Computed values

Formula; Symmetry; Functional; Isotropic aggregate V_P [km s⁻¹]; Aggregate shear-wave velocity V_S [km s⁻¹]; Debye temperature derived from elastic moduli [K]
MgCdSi2S6; R3; DFT (PBEsol); 6.121; 3.164; 401.5
BaMn2Sb2O; P4/mmm; DFT (PBEsol); 3.930; 2.132; 255.8
ZrPtNi4; F-43m; MACE-MPA-0 (machine-learned potential); 5.666; 3.003; 423.2
Ti3MoW2Ge2Si; Amm2; DFT (PBEsol); 5.709; 3.002; 404.1